Co at the Σ9 (221)[1-10] symmetric tilt grain boundary in fcc Ir (replacing Ir, 2.25 solute atoms per nm²) was studied in LDA, where its magnetic moment at the Co solute site equals 1.35 Bohr magnetons.